{"formula": "Si-I", "case": "interstitial fluorine complexed with a substitutional tin atom (F(i)–Sn(Si)), charge 0, spin 1/2, about Cs symmetry, nucleus: Si with 3 Si at 2.33 Å and 1 Sn at 2.51 Å, 2.51 Å from the atom with the most spin", "xc": "r²SCAN on HSE06 geometries", "remark": "this charge is never the stable one; probably depends on the cell's size; the isotropic part lacks core polarization", "²⁹Si a_iso [MHz]": -40.8, "A_dip(²⁹Si) (A∥ = A_iso + 2A_dip) [MHz]": -3.36}